Simulation summary

| formula | symmetry | functional | mass per unit volume [g/cm³] | decomposition energy ΔEd (compound minus competing phases) [meV/atom] | crystal binding energy relative to isolated atoms [eV atom⁻¹] | density of states at the Fermi level [per eV per atom] |
|---|---|---|---|---|---|---|
| cubic Zn7Li9N8 | F-43m, cubic | r2SCAN | 4.62 | 20 | 3.00 | 0.21 |